According to PET-OMat-S (machine-learned potential), cesium rubidium cadmium fluoride (CsRbCd$_2$F$_6$) (Fm$\bar{3}$m, cubic) (-2% uniaxial strain along [111]) has a volume per atom of 19 A^3/atom. According to PET-OMat-S (machine-learned potential), GePt$_2$SiTi$_2$ (P$\bar{4}$m2, tetragonal) (+1.5% biaxial strain in the (001) plane, other dimensions held) has a strain energy E$_s$ of 8.104 meV per atom and a ⟨σ$_∥$⟩ (tension positive) of 4.788 GPa. At the GFN1-xTB (tight binding) level, GeSi3C4 (P3m1) (-1% biaxial strain in the (0001) plane) shows a strain energy E$_s$ of 3.441 meV per atom and a ⟨σ$_∥$⟩ (tension positive) of -4.845 GPa. According to PBEsol, ordered Ta$_{0.75}$Nb$_{0.25}$C (C2/m, monoclinic) (+2% biaxial strain in the (001) plane) has a N(E) within ~0.2 eV of E$_F$ of 0.343 states/eV per atom, a strain energy E$_s$ of 18.79 meV per atom and a ⟨σ$_∥$⟩ (tension positive) of 13.32 GPa.